DFT results

## InGa2Sb3 in Cc, No. 9, neutral vacancy on the antimony sublattice (V_Sb), under Sb-rich growth conditions, 4a site at x = 0.37, y = 0.41, z = 0.11
r2SCAN+rVV10 results
formation energy: 2.62 eV